derived from the RPA on formation and cohesion (on PBEsol's orbitals) gives SiN [P-3m1] a formation energy per nitrogen atom in the random phase approximation of -1.38 eV.
derived from the RPA on formation and cohesion (on PBEsol's orbitals) gives Sr2TlN [P63/mmc] a formation energy per nitrogen atom in the random phase approximation of -1.95 eV.